{"formula": "HfU3N4", "sg": "Pm-3m", "xc": "PBEsol+SOC", "calculated electronic band gap [eV]": 0.00}